Calculated properties

* hydroxylated monoclinic HfO2(-111) with 2.3 terminal OH and 2.3 bridging OH per nm², after 4.6 exchanges per nm² of OH for F, one impact of a neutral 25 eV Ar atom, normal incidence, impact parameter 1.81 Å to O (0.2 Å below the top) and 0.91 Å to another O (1.0 Å below the top), slab at 0 K, depths below the host's highest atom, negative above it: r2SCAN molecular dynamics (remark: one trajectory, not a mean) E_kin,proj(t = 45.9 fs) 4.60 eV, E_kin,proj(t = 87.1 fs) 2.72 eV, E_kin,proj(t = 120 fs) 3.58 eV, E_kin,proj(t = 135 fs) 3.62 eV, E_kin,proj(t = 165 fs) 3.61 eV
* rearranged form of amorphous Si3N4 with NH2 and NH, one impact of a neutral 25 eV Ne atom, incident along the normal, on a line that passes 1.12 Å from N 4.2 Å below the top and 0.41 Å from Si 5.2 Å below the top, slab at 0 K, depths below the host's highest atom, negative above it: r2SCAN molecular dynamics (remark: one trajectory, not a mean; a learned potential made the glass) E_kin,proj(t = 147.4 fs) 4.03 eV